{"compound": "gas-phase reaction WH6 + H2O → WH5(OH) + H2", "method": "transition-state theory on CCSD(T)//PBE0-D3(BJ)", "remark": "not checked against measurements; the reactants first form a complex; the barrier from the reactants' complex may be much higher", "lg(k′/s⁻¹) at 200 °C and 100 Pa coreactant partial pressure, pseudo-first-order": 5.7, "lg(k′/s⁻¹) at 300 °C and 100 Pa coreactant partial pressure, pseudo-first-order": 5.3, "lg(k′/s⁻¹) at 400 °C and 100 Pa coreactant partial pressure, pseudo-first-order": 5.1}
{"compound": "gas-phase reaction Rh(MeCp)(CO)2 + H2 → RhH(CO)2 + MeCpH", "method": "transition-state theory on ωB97M-V//PBE0-D3(BJ)", "remark": "not checked against measurements; the saddle lies below the separated products; oxidative addition wasn't searched", "lg(k′/s⁻¹) at 200 °C and 100 Pa coreactant partial pressure, pseudo-first-order": -12.8, "lg(k′/s⁻¹) at 300 °C and 100 Pa coreactant partial pressure, pseudo-first-order": -9.9, "lg(k′/s⁻¹) at 400 °C and 100 Pa coreactant partial pressure, pseudo-first-order": -7.8}
{"compound": "gas-phase reaction MoOBr3 + SiH4 → Mo(O)HBr2 + SiH3Br", "method": "transition-state theory on r²SCAN-D4//PBE0-D3(BJ)", "remark": "not checked against measurements", "lg(k′/s⁻¹) at 200 °C and 100 Pa coreactant partial pressure, pseudo-first-order": -4.0, "lg(k′/s⁻¹) at 300 °C and 100 Pa coreactant partial pressure, pseudo-first-order": -2.9, "lg(k′/s⁻¹) at 400 °C and 100 Pa coreactant partial pressure, pseudo-first-order": -2.1}
{"compound": "gas-phase reaction RuCpEt(CO)2 + SiH4 → RuCpH(CO)2 + SiH3Et", "method": "transition-state theory on ωB97M-V", "remark": "not checked against measurements; the program warned about an electronic state; oxidative addition wasn't searched", "lg(k′/s⁻¹) at 200 °C and 100 Pa coreactant partial pressure, pseudo-first-order": -31.0, "lg(k′/s⁻¹) at 300 °C and 100 Pa coreactant partial pressure, pseudo-first-order": -25.1, "lg(k′/s⁻¹) at 400 °C and 100 Pa coreactant partial pressure, pseudo-first-order": -21.0}
{"compound": "gas-phase reaction PH2(tBu) + HF → PH2F + isobutane", "method": "transition-state theory on r²SCAN-D4//PBE0-D3(BJ)", "remark": "not checked against measurements; the barrier from the reactants' complex may be much higher", "lg(k′/s⁻¹) at 200 °C and 100 Pa coreactant partial pressure, pseudo-first-order": -23.2, "lg(k′/s⁻¹) at 300 °C and 100 Pa coreactant partial pressure, pseudo-first-order": -18.6, "lg(k′/s⁻¹) at 400 °C and 100 Pa coreactant partial pressure, pseudo-first-order": -15.4}
{"compound": "gas-phase reaction W(OtBu)6 + NH3 → W(NH2)(OtBu)5 + tBuOH", "method": "transition-state theory on ωB97M-V//PBE0-D3(BJ)", "remark": "not checked against measurements; the barrier from the reactants' complex may be much higher", "lg(k′/s⁻¹) at 200 °C and 100 Pa coreactant partial pressure, pseudo-first-order": -20.2, "lg(k′/s⁻¹) at 300 °C and 100 Pa coreactant partial pressure, pseudo-first-order": -16.5, "lg(k′/s⁻¹) at 400 °C and 100 Pa coreactant partial pressure, pseudo-first-order": -13.9}
{"compound": "gas-phase reaction Ru(MeCp)(dmpd) + NH3 → Ru(dmpd)(NH2) + MeCpH", "system": "dmpd: 2,4-dimethylpentadienyl", "method": "transition-state theory on ωB97M-V//PBE0-D3(BJ)", "remark": "not checked against measurements; the saddle lies below the separated products; the barrier from the reactants' complex may be much higher", "lg(k′/s⁻¹) at 200 °C and 100 Pa coreactant partial pressure, pseudo-first-order": -21.4, "lg(k′/s⁻¹) at 300 °C and 100 Pa coreactant partial pressure, pseudo-first-order": -17.4, "lg(k′/s⁻¹) at 400 °C and 100 Pa coreactant partial pressure, pseudo-first-order": -14.5}
{"compound": "gas-phase reaction SiH3(NsBu2) + NH3 → SiH3(NH2) + HNsBu2", "method": "transition-state theory on ωB97M(2)//PBE0-D3(BJ)", "remark": "not checked against measurements; the barrier from the reactants' complex may be much higher", "lg(k′/s⁻¹) at 200 °C and 100 Pa coreactant partial pressure, pseudo-first-order": -12.4, "lg(k′/s⁻¹) at 300 °C and 100 Pa coreactant partial pressure, pseudo-first-order": -10.0, "lg(k′/s⁻¹) at 400 °C and 100 Pa coreactant partial pressure, pseudo-first-order": -8.2}
{"compound": "the gas-phase reaction SeCl2 + H2O → SeCl(OH) + HCl", "method": "transition-state theory on r²SCAN-D4//PBE0-D3(BJ)", "remark": "not checked against measurements; the barrier from the reactants' complex may be much higher", "lg(k′/s⁻¹) at 200 °C and 100 Pa coreactant partial pressure, pseudo-first-order": -4.6, "lg(k′/s⁻¹) at 300 °C and 100 Pa coreactant partial pressure, pseudo-first-order": -3.4, "lg(k′/s⁻¹) at 400 °C and 100 Pa coreactant partial pressure, pseudo-first-order": -2.5}
{"compound": "gas-phase reaction Al(NMe2)3 + H2S → Al(NMe2)2(SH) + HNMe2", "method": "transition-state theory on CCSD(T)//PBE0-D3(BJ)", "remark": "not checked against measurements; the reactants first form a complex; the barrier from the reactants' complex may be much higher", "lg(k′/s⁻¹) at 200 °C and 100 Pa coreactant partial pressure, pseudo-first-order": 3.1, "lg(k′/s⁻¹) at 300 °C and 100 Pa coreactant partial pressure, pseudo-first-order": 3.0, "lg(k′/s⁻¹) at 400 °C and 100 Pa coreactant partial pressure, pseudo-first-order": 3.0}
{"compound": "the gas-phase reaction Sn(OEt)4 + HF → SnF(OEt)3 + EtOH", "method": "transition-state theory on r²SCAN-D4//PBE0-D3(BJ)", "remark": "not checked against measurements; the saddle lies below the separated products; the reactants first form a complex; the barrier from the reactants' complex may be much higher; at the collision or kT/h limit", "lg(k′/s⁻¹) at 200 °C and 100 Pa coreactant partial pressure, pseudo-first-order": 6.9}
{"compound": "gas-phase reaction W(OiPr)6 + H2O → W(OH)(OiPr)5 + iPrOH", "method": "transition-state theory on r²SCAN-D4//PBE0-D3(BJ)", "remark": "not checked against measurements; the barrier from the reactants' complex may be much higher", "lg(k′/s⁻¹) at 200 °C and 100 Pa coreactant partial pressure, pseudo-first-order": -7.4, "lg(k′/s⁻¹) at 300 °C and 100 Pa coreactant partial pressure, pseudo-first-order": -5.7, "lg(k′/s⁻¹) at 400 °C and 100 Pa coreactant partial pressure, pseudo-first-order": -4.6}
{"compound": "gas-phase reaction Si(OMe)4 + HF → SiF(OMe)3 + MeOH", "method": "transition-state theory on CCSD(T)//PBE0-D3(BJ)", "remark": "not checked against measurements; the barrier from the reactants' complex may be much higher", "lg(k′/s⁻¹) at 200 °C and 100 Pa coreactant partial pressure, pseudo-first-order": -4.5, "lg(k′/s⁻¹) at 300 °C and 100 Pa coreactant partial pressure, pseudo-first-order": -3.2, "lg(k′/s⁻¹) at 400 °C and 100 Pa coreactant partial pressure, pseudo-first-order": -2.3}
{"compound": "gas-phase reaction Ge(acac)2 + H2O → Ge(OH)(acac) + Hacac", "system": "acac: acetylacetonato", "method": "transition-state theory on PBE0-D3(BJ)//ωB97M-V", "remark": "not checked against measurements; the barrier from the reactants' complex may be much higher", "lg(k′/s⁻¹) at 200 °C and 100 Pa coreactant partial pressure, pseudo-first-order": -0.2, "lg(k′/s⁻¹) at 300 °C and 100 Pa coreactant partial pressure, pseudo-first-order": 0.3, "lg(k′/s⁻¹) at 400 °C and 100 Pa coreactant partial pressure, pseudo-first-order": 0.7}
{"compound": "gas-phase reaction SiMe2Cl2 + H2O → SiMe2Cl(OH) + HCl", "method": "transition-state theory on ωB97M(2)//PBE0-D3(BJ)", "remark": "not checked against measurements; the barrier from the reactants' complex may be much higher", "lg(k′/s⁻¹) at 200 °C and 100 Pa coreactant partial pressure, pseudo-first-order": -5.4, "lg(k′/s⁻¹) at 300 °C and 100 Pa coreactant partial pressure, pseudo-first-order": -4.1, "lg(k′/s⁻¹) at 400 °C and 100 Pa coreactant partial pressure, pseudo-first-order": -3.1}
{"compound": "gas-phase reaction InEt2(hmds) + NH3 → InEt(NH2)(hmds) + C2H6", "system": "hmds: bis(trimethylsilyl)amido", "method": "transition-state theory on ωB97M-V//PBE0-D3(BJ)", "remark": "not checked against measurements; the barrier from the reactants' complex may be much higher", "lg(k′/s⁻¹) at 200 °C and 100 Pa coreactant partial pressure, pseudo-first-order": -7.8, "lg(k′/s⁻¹) at 300 °C and 100 Pa coreactant partial pressure, pseudo-first-order": -6.0, "lg(k′/s⁻¹) at 400 °C and 100 Pa coreactant partial pressure, pseudo-first-order": -4.8}
{"compound": "gas-phase reaction TiI4 + H2 → TiHI3 + HI", "method": "transition-state theory on ωB97M(2)//PBE0-D3(BJ)", "remark": "not checked against measurements; the saddle lies below the separated products", "lg(k′/s⁻¹) at 200 °C and 100 Pa coreactant partial pressure, pseudo-first-order": -15.6, "lg(k′/s⁻¹) at 300 °C and 100 Pa coreactant partial pressure, pseudo-first-order": -12.0, "lg(k′/s⁻¹) at 400 °C and 100 Pa coreactant partial pressure, pseudo-first-order": -9.5}
{"compound": "gas-phase reaction SiMe(OMe)3 + HF → SiMeF(OMe)2 + MeOH", "method": "transition-state theory on ωB97M-V//PBE0-D3(BJ)", "remark": "not checked against measurements; the barrier from the reactants' complex may be much higher", "lg(k′/s⁻¹) at 200 °C and 100 Pa coreactant partial pressure, pseudo-first-order": -3.8, "lg(k′/s⁻¹) at 300 °C and 100 Pa coreactant partial pressure, pseudo-first-order": -2.8, "lg(k′/s⁻¹) at 400 °C and 100 Pa coreactant partial pressure, pseudo-first-order": -2.0}
{"compound": "gas-phase reaction TiCp2Cl2 + HF → TiCp2FCl + HCl", "method": "transition-state theory on ωB97M(2)//PBE0-D3(BJ)", "remark": "not checked against measurements; the barrier from the reactants' complex may be much higher", "lg(k′/s⁻¹) at 200 °C and 100 Pa coreactant partial pressure, pseudo-first-order": -2.3, "lg(k′/s⁻¹) at 300 °C and 100 Pa coreactant partial pressure, pseudo-first-order": -1.5, "lg(k′/s⁻¹) at 400 °C and 100 Pa coreactant partial pressure, pseudo-first-order": -0.8}
{"compound": "the gas-phase reaction SiHMe3 + H2O → SiHMe2(OH) + CH4", "method": "transition-state theory on PBE0-D3(BJ)", "remark": "not checked against measurements; the barrier from the reactants' complex may be much higher", "lg(k′/s⁻¹) at 200 °C and 100 Pa coreactant partial pressure, pseudo-first-order": -17.5, "lg(k′/s⁻¹) at 300 °C and 100 Pa coreactant partial pressure, pseudo-first-order": -14.0, "lg(k′/s⁻¹) at 400 °C and 100 Pa coreactant partial pressure, pseudo-first-order": -11.5}
{"compound": "gas-phase reaction GaMe2Cl + H2O → GaMeCl(OH) + CH4", "method": "transition-state theory on PBE0-D3(BJ)", "remark": "not checked against measurements; the barrier from the reactants' complex may be much higher", "lg(k′/s⁻¹) at 200 °C and 100 Pa coreactant partial pressure, pseudo-first-order": -3.4, "lg(k′/s⁻¹) at 300 °C and 100 Pa coreactant partial pressure, pseudo-first-order": -2.4, "lg(k′/s⁻¹) at 400 °C and 100 Pa coreactant partial pressure, pseudo-first-order": -1.6}
{"compound": "gas-phase reaction Co(MeCp)(C2H4)2 + H2 → CoH(C2H4)2 + MeCpH", "method": "transition-state theory on ωB97M-V//PBE0-D3(BJ)", "remark": "not checked against measurements; spin-contaminated; the products need a change of spin; a lower saddle may have been missed; oxidative addition wasn't searched", "lg(k′/s⁻¹) at 200 °C and 100 Pa coreactant partial pressure, pseudo-first-order": -19.1, "lg(k′/s⁻¹) at 300 °C and 100 Pa coreactant partial pressure, pseudo-first-order": -14.8, "lg(k′/s⁻¹) at 400 °C and 100 Pa coreactant partial pressure, pseudo-first-order": -11.9}
{"compound": "the gas-phase reaction Mg(OEt)2 + NH3 → Mg(NH2)(OEt) + EtOH", "method": "transition-state theory on r²SCAN-D4//PBE0-D3(BJ)", "remark": "not checked against measurements; the saddle lies below the separated products; the reactants first form a complex; the barrier from the reactants' complex may be much higher", "lg(k′/s⁻¹) at 200 °C and 100 Pa coreactant partial pressure, pseudo-first-order": 1.8, "lg(k′/s⁻¹) at 300 °C and 100 Pa coreactant partial pressure, pseudo-first-order": 3.0, "lg(k′/s⁻¹) at 400 °C and 100 Pa coreactant partial pressure, pseudo-first-order": 3.9}
{"compound": "gas-phase reaction LaMe3 + NH3 → LaMe2(NH2) + CH4", "method": "transition-state theory on PBE0-D3(BJ)", "remark": "not checked against measurements; the reactants first form a complex; the barrier from the reactants' complex may be much higher; at the collision or kT/h limit", "lg(k′/s⁻¹) at 200 °C and 100 Pa coreactant partial pressure, pseudo-first-order": 7.0}
{"compound": "gas-phase reaction SiMe2(NMe2)2 + NH3 → SiMe(NH2)(NMe2)2 + CH4", "method": "transition-state theory on r²SCAN-D4//PBE0-D3(BJ)", "remark": "not checked against measurements; the barrier from the reactants' complex may be much higher", "lg(k′/s⁻¹) at 200 °C and 100 Pa coreactant partial pressure, pseudo-first-order": -21.1, "lg(k′/s⁻¹) at 300 °C and 100 Pa coreactant partial pressure, pseudo-first-order": -17.0, "lg(k′/s⁻¹) at 400 °C and 100 Pa coreactant partial pressure, pseudo-first-order": -14.1}
{"compound": "gas-phase reaction InEt2(hmds) + HF → InEtF(hmds) + C2H6", "system": "hmds: bis(trimethylsilyl)amido", "method": "transition-state theory on ωB97M(2)//PBE0-D3(BJ)", "remark": "not checked against measurements; the barrier from the reactants' complex may be much higher", "lg(k′/s⁻¹) at 200 °C and 100 Pa coreactant partial pressure, pseudo-first-order": 0.1, "lg(k′/s⁻¹) at 300 °C and 100 Pa coreactant partial pressure, pseudo-first-order": 0.5, "lg(k′/s⁻¹) at 400 °C and 100 Pa coreactant partial pressure, pseudo-first-order": 0.8}
{"compound": "gas-phase reaction Ru(hfac)2 + H2O → Ru(OH)(hfac) + Hhfac", "system": "hfac: hexafluoroacetylacetonato", "method": "transition-state theory on ωB97M-V//PBE0-D3(BJ)", "remark": "not checked against measurements; the saddle lies below the separated products; a ground state's spin is unsure; a lower saddle may have been missed; the barrier from the reactants' complex may be much higher", "lg(k′/s⁻¹) at 200 °C and 100 Pa coreactant partial pressure, pseudo-first-order": -13.6, "lg(k′/s⁻¹) at 300 °C and 100 Pa coreactant partial pressure, pseudo-first-order": -10.8, "lg(k′/s⁻¹) at 400 °C and 100 Pa coreactant partial pressure, pseudo-first-order": -8.8}
{"compound": "gas-phase reaction Ir(EtCp)(cod) + H2O → Ir(OH)(cod) + EtCpH", "system": "cod: 1,5-cyclooctadiene", "method": "transition-state theory on ωB97M(2)//PBE0-D3(BJ)", "remark": "not checked against measurements; the saddle lies below the separated products; the barrier from the reactants' complex may be much higher", "lg(k′/s⁻¹) at 200 °C and 100 Pa coreactant partial pressure, pseudo-first-order": -16.8, "lg(k′/s⁻¹) at 300 °C and 100 Pa coreactant partial pressure, pseudo-first-order": -12.2, "lg(k′/s⁻¹) at 400 °C and 100 Pa coreactant partial pressure, pseudo-first-order": -9.0}
{"compound": "gas-phase reaction Ta(OEt)5 + H2 → TaH(OEt)4 + EtOH", "method": "transition-state theory on ωB97M(2)//PBE0-D3(BJ)", "remark": "not checked against measurements; the saddle lies below the separated products", "lg(k′/s⁻¹) at 200 °C and 100 Pa coreactant partial pressure, pseudo-first-order": -9.2, "lg(k′/s⁻¹) at 300 °C and 100 Pa coreactant partial pressure, pseudo-first-order": -7.0, "lg(k′/s⁻¹) at 400 °C and 100 Pa coreactant partial pressure, pseudo-first-order": -5.4}
{"compound": "the gas-phase reaction Mo(OtBu)6 + H2O → Mo(OH)(OtBu)5 + tBuOH", "method": "transition-state theory on PBE0-D3(BJ)", "remark": "not checked against measurements; the barrier from the reactants' complex may be much higher", "lg(k′/s⁻¹) at 200 °C and 100 Pa coreactant partial pressure, pseudo-first-order": -18.2, "lg(k′/s⁻¹) at 300 °C and 100 Pa coreactant partial pressure, pseudo-first-order": -14.8, "lg(k′/s⁻¹) at 400 °C and 100 Pa coreactant partial pressure, pseudo-first-order": -12.4}
{"compound": "the gas-phase reaction Ta(OtBu)5 + NH3 → Ta(NH2)(OtBu)4 + tBuOH", "method": "transition-state theory on ωB97M-V//PBE0-D3(BJ)", "remark": "not checked against measurements; the saddle lies below the separated products; the barrier from the reactants' complex may be much higher", "lg(k′/s⁻¹) at 200 °C and 100 Pa coreactant partial pressure, pseudo-first-order": -0.5, "lg(k′/s⁻¹) at 300 °C and 100 Pa coreactant partial pressure, pseudo-first-order": -0.1, "lg(k′/s⁻¹) at 400 °C and 100 Pa coreactant partial pressure, pseudo-first-order": 0.2}
{"compound": "the gas-phase reaction MoOF4 + SiH4 → Mo(O)HF3 + SiH3F", "method": "transition-state theory on ωB97M(2)//PBE0-D3(BJ)", "remark": "not checked against measurements", "lg(k′/s⁻¹) at 200 °C and 100 Pa coreactant partial pressure, pseudo-first-order": -7.2, "lg(k′/s⁻¹) at 300 °C and 100 Pa coreactant partial pressure, pseudo-first-order": -5.4, "lg(k′/s⁻¹) at 400 °C and 100 Pa coreactant partial pressure, pseudo-first-order": -4.1}